Computed values

Formula & Symmetry & Case & Theory & Remark & Result \\
\hline
CeLaO$_{2}$ & #166 & - & r2SCAN meta-GGA & - & modulus of rigidity 71 GPa; modulus of elasticity 181 GPa \\
Cs2Sr2S3 & R-3m & - & optB86b-vdW & - & calculated density 3.77 g/cm3 \\
Zr$_{2}$CeCN$_{2}$ & #12 & - & DFT (PBEsol) & - & atomic volume 13.3 Å^3/atom \\
(10$\bar{1}$1)-oriented Al$_{3}$Ho surface & #194 & - & r2SCAN meta-GGA & - & work function 4.05 eV \\
Hf$_{2}$SbN & #194 & - & r2SCAN meta-GGA & - & bulk elastic modulus 163 GPa \\
(013)-oriented Sn$_{2}$Pd$_{3}$Ge surface & #62 & slab: large & RPBE & - & ΔE_H (RPBE) 0.03 eV; adsorption energy of CO calculated with the RPBE functional -0.44 eV; E$_{ads}$(H) − E$_{ads}$(CO) (RPBE) 0.46 eV \\
Y$_{2}$GeSi & #11 & - & r2SCAN meta-GGA & - & mean E$_{vac}$ for a set of vacancies 1.96 eV \\
Y$_{2}$CICl & #150 & - & r²SCAN+rVV10 & - & net magnetic moment μ 0.00 μB/atom \\
Cu12AsSe5 & P1 & (001) surface, slab: large & RPBE & relaxed again to a c axis 6% longer than its try's & ΔE_H (RPBE) 0.49 eV; adsorption energy of CO calculated with the RPBE functional -0.29 eV; E$_{ads}$(H) − E$_{ads}$(CO) (RPBE) 0.78 eV \\
Sn$_{2}$BeMgP$_{4}$ & #82 & point defect $\mathrm{H_{i}}$ & r2SCAN meta-GGA & - & change in cell volume induced by one extra hydrogen atom 13.9 Å3; total magnetic moment of the cell with one extra H atom relative to the pristine cell 0.00 Bohr magnetons \\
Zn$_{2}$YNdAs$_{2}$O$_{2}$ & #160 & - & r2SCAN meta-GGA & - & atomic volume 18.1 Å^3/atom \\
(01$\bar{1}$2)-oriented IrSr$_{3}$O$_{6}$ surface & #167 & - & r2SCAN meta-GGA & - & surface energy σ 0.85 J m⁻² \\